bare Si0.5Ge0.5(001)-2×1 surface, epitaxially strained to silicon (−2.0%), reaction Si2H6(g) → Si2H5* + H* (dissociative adsorption) at the two atoms of one dimer (bare Ge and bare Ge), surface supercell of 2.36 nm² / HSE06-D3(BJ)//r²SCAN+rVV10 (remark: not checked against measurements; one random arrangement of the alloy) / pre-reaction adsorption energy, negative when bound -0.83 eV / reaction energy with the separated reactants as the zero of energy, to the product -2.06 eV
gas-phase dissociative ionization e⁻ + AlMe(NH2) → AlMe + NH2⁺ + 2 e⁻ / B2GP-PLYP-D3(BJ)//ωB97X-D3(BJ) (remark: not checked against measurements) / thermochemical threshold at 0 K 14.08 eV
HfN (space group Fm-3m), randomly placed Si atoms on Hf sites, 12.0 per 100 lattice sites, or 24% of the Hf sites / r²SCAN on PBEsol geometries (remark: the lattice partly rebuilt itself on relaxing; not fully relaxed) / density of states at the Fermi level 0.24 states/(eV atom)
β-Si3N4(0001) covered with NH2 (6.0 nm⁻²) and NH (6.0 nm⁻²), band of the bend of NH bonded to two Si (the lower in wavenumber of 2 such; 2 modes per cell) at the reacting site before the step N-H* + MoCl5 → N-MoCl4* + HCl, simulation cell of 1.5 nm² / GGA-PBEsol (remark: not checked against measurements) / surface-normal component of the infrared intensity per cell 23 km/mol